Compound; Space group; System; Functional; Lattice constant a [Å]; Lattice parameter c [Å]; Average nearest-neighbor distance at the 6-coordinate dopant site [Å]; Relative change in mean atomic volume [%]
TiMo₂RuN₄; P-3m1, no. 164; F substituting for N (F(N)) (next to 3 Mo and 3 Ru), 1 out of 16; r²SCAN; 2.872; 11.28; 2.335; 2.142